SCAN run on A-type praseodymium(III) oxide (P-3m1, #164) finished: a = 3.879 Å, c-axis lattice parameter = 6.060 Å [expt.: a = 3.85, c = 6 Å (A-type (hexagonal La2O3 type))]